Simulation summary

We ran rVV10 on Li2PbGeTe2SSe (#8) (remark: doubtful) and found that its mean electron mass is 0.37 m_e. When MgCd2Zn2Te5 (R3m) is calculated with PBEsol, the mean electron mass is 0.09 m_e.